First-principles data

Within r²SCAN+SOC, K2CaMgAs2 in P-4m2, No. 115 is found to have a spin-orbit-induced spin splitting in the valence band of 0.00 meV and a conduction-electron spin splitting of 0.00 meV.
Within r²SCAN, Mn4FeCo3 in Immm, No. 71 is found to have a shortest Mn–Co bond length of 2.46 Å, a shortest Fe–Co bond length of 2.48 Å and a Mn–Mn nearest-neighbor distance of 2.51 Å.
Within r²SCAN, CsRb2SiF7 in P4/mbm, No. 127 is found to have a ΔHf of -3.3 eV per atom.
Within r²SCAN, La2Mg3Ag9 in C222 is found to have a Vzz(La) of -2.37 ×10²¹ V/m², an EFG asymmetry parameter η at the La site of 0.07, a size of the La NMR quadrupolar coupling CQ of 11.8 MHz and a position of the highest-frequency peak in the lanthanum NQR spectrum of 2.53 MHz.
Within r²SCAN, Y3Ga2Sn2 in Immm is found to have an absorption cross section per particle volume (C_abs/V) for a small sphere immersed in water, 400 to 700 nm of 14 μm²/μm³ and an absorption cross section per particle volume (C_abs/V) for a small sphere immersed in water, 700 to 1350 nm of 5.7 μm²/μm³.
SRO (SrRuO3) in Cmcm, No. 63 was studied in r²SCAN, where its average volume of strontium atoms by Bader partitioning equals 14.7 Å3, its average volume of ruthenium atoms by Bader partitioning equals 11.0 Å3 and its average volume of oxygen atoms by Bader partitioning equals 11.7 Å3.
Within r²SCAN, ordered Mg0.5Zn0.5HfRh2 in R-3m, No. 166 is found to have an unscreened Drude plasma energy of 2.93 eV, a lowest plasmon energy of 13.77 eV, a plasmonic figure of merit −ε′/ε″ at 633 nm of 0.53, a fraction of incident sunlight absorbed by an opaque specimen of 42 %, a visible transmittance T_vis at a film thickness of 10 nm of 44 % and a width of the photon-energy range with hyperbolic dispersion of 0.00 eV.
HfRh6Ge3P in P-6m2 was studied in r²SCAN, where its Vzz(Hf) equals -8.94 ×10²¹ V/m², its EFG asymmetry parameter η at the Hf site equals 0.00, its size of the Hf NMR quadrupolar coupling CQ equals 728 MHz, its position of the highest-frequency peak in the hafnium NQR spectrum equals 156 MHz, its Vzz(Ge) equals 9.39 ×10²¹ V/m² and its EFG asymmetry parameter η at the Ge site equals 0.68.
Within r²SCAN, CoInCr4Se8 in F-43m, No. 216 is found to have a band center ε_3d − EF of occupied Cr states of -2.93 eV, a number of 4p electrons per selenium atom in filled states of 4.7 and a band center ε_4p − EF of occupied Se states of -3.85 eV.
Hf2Pt2AlSb in I-42d, No. 122 was studied in r²SCAN, where its energy offset between the first and second valence bands equals 0.00 eV.
Sc4FeGa12 in Im-3m, No. 229 was studied in r²SCAN, where its average volume of scandium atoms by Bader partitioning equals 11.6 Å3, its average volume of iron atoms by Bader partitioning equals 14.0 Å3 and its average volume of gallium atoms by Bader partitioning equals 18.6 Å3.
Within r²SCAN, ordered Mg0.5Zn4.5Ag in P6/mmm, No. 191 is found to have an average interband contribution to Im(ε) in the 800–2500 nm range of 52.
Within HSE06, Eu4B4O11F2 in C2/c, No. 15 is found to have a calculated smallest direct gap of 2.83 eV.
Rb2LiInF6 in Fm-3m was studied in r²SCAN shifted to the HSE06 gap, where its n∞ equals 1.48, its optical dielectric constant equals 2.18, its refractive index at 589 nm equals 1.49, its νd equals 95, its threshold energy for direct absorption of 1 per micrometer equals 8.06 eV and its calculated absorption onset relative to the band gap equals 0.22 eV.
PtAu(SO4)2 in C2/m, No. 12 was studied in r²SCAN, where its electron DOS mass mde equals 4.5 m0, its Nc at 300 K equals 2.4e+20 per cm³, its separation between the lowest conduction band and the next one of the same spin equals 1.04 eV, its mh equals 2.8 m0, its hole density-of-states effective mass equals 4.1 m0 and its 300 K effective density of valence-band states NV equals 2e+20 per cm³.
Within r²SCAN+rVV10, TlUH2Br8 in P-1 is found to have a local magnetic moment on U of 1.19 Bohr magnetons.